formula  space group  case  theory  DOS near E_F (about ±0.4 eV) [states/eV per atom]
Ru6ZnSi5  C2/m  As substituting for Si (site 1 of 3), 1 in 10  HSE03  0.188